Calculated properties

compound  symmetry  system  functional  remark  result  measured
VMoS2  P-3m1  -  DFT-PBE  -  density 6.274 g/cm³; mean nearest-neighbour distance 2.403 angstrom; a-axis length 3.207 angstrom; cell parameter along the c axis 6.270 angstrom; average distance from the S site to its 6 nearest neighbors 2.427 angstrom  -
SnTa3S6  P6_3/mcm  -3% biaxial strain in the (0001) plane  DFT-PBE  -  perpendicular strain ε⊥ along the (0001) normal 1.495 %  -
double perovskite barium iron molybdate  Fm-3m  -  DFT-PBE  -  density 6.457 g/cm³; mean nearest-neighbour distance 2.158 angstrom; a-axis length 8.130 angstrom; average distance from the Fe site to its 6 nearest neighbors 2.105 angstrom  a = 8.06 Å (double perovskite)
Cu2WS2Se2  P2  +4.5% uniaxial strain along [010]  rev-vdW-DF2  doubtful  average lateral strain -0.685 %  -
FeZnPBr  -  two-dimensional (2D) nanosheet  DFT-PBEsol  not the ground state  magnetization M 0.7 μB/atom  -
In6As  R-3m  -  DFT-PBE  -  ΔEf 0.1 eV per atom  -
Hg2PBr  P3m1  -  PET-OMAD-S (machine-learned potential)  -  elastic constant C11 49.98 GPa; elastic constant C12 46.29 GPa; elastic constant C13 39.61 GPa; elastic constant C33 102.4 GPa; elastic constant C44 -5.32 GPa  -
VWO5  I4mm  -  DFT-PBE  -  magnetization M 0.0 μB/atom  -
Cd7Ge  P4/mmm  -  DFT-r2SCAN  -  density 8.275 g/cm³; mean nearest-neighbour distance 3.114 angstrom; a-axis length 4.403 angstrom; cell parameter along the c axis 8.896 angstrom; average distance from the Ge site to its 12 nearest neighbors 3.120 angstrom  -
InBP2  R3m  at 4.5 GPa  DFT-PBEsol  -  volume 17 Å^3/atom  -
WSnO5  Cm  +0.75% biaxial strain in the (001) plane  DFT-r2SCAN  -  longest Sn–X distance (X = first-shell neighbor) 2.137 angstrom; perpendicular strain ε⊥ along the (001) normal -0.534 %  -
Sr2RhO4  I4/mmm  at 9 GPa  DFT (LDA)  -  magnetization M 0.0 μB/atom  -